According to r²SCAN+D3(BJ), trigonal InBNSb (P3m1) (biaxially strained by -1.2% in the ordered crystal's own (0001) plane) has a density of states within about 0.4 eV of the Fermi level of 0.118 states/eV per atom.

At the WC level, the (100) surface of MgHg2Te3 (I-4m2) (4.6 Å film) shows an electron affinity of 3.6 eV.

According to DFT-HSE06, neutral antisite Sc on the Sb sublattice in half-Heusler ScPtSb (24-site supercell) has a calculated widest gap near the Fermi level of 0.658 eV, a calculated gap between filled and empty levels of 0.000 eV, a net spin moment of the cell of 2 μB and a largest spin moment on one atom of 0.275 μB.

According to DFT-r2SCAN, an O-on-N substitution in cubic Ti4C3N (Pm-3m) (substitution level 1/4) has a density of states within about 0.4 eV of the Fermi level of 0.241 states/eV per atom.